First-principles data

| compound | case | method | remark | energy of dissociation at 0 K [eV] |
|---|---|---|---|---|
| gas-phase dissociation Fe(dmbd)(CO)2⁺ → Fe(CO)2⁺ + dmbd | dmbd: 2,3-dimethylbutadiene | ωB97M-V//ωB97X-D3(BJ) | not checked against measurements; a ground state's spin is unsure | 1.80 |
| reaction Fe(C$_{4}$H$_{6}$)(CO)$_{3}$⁺(g) → Fe(C$_{4}$H$_{6}$)(CO)$_{2}$(g) + CO⁺(g) | ligand: butadiene | ωB97M-V//ωB97X-D3(BJ) | not checked against measurements; the double hybrid and the other functionals disagree; a ground state's spin is unsure | 8.46 |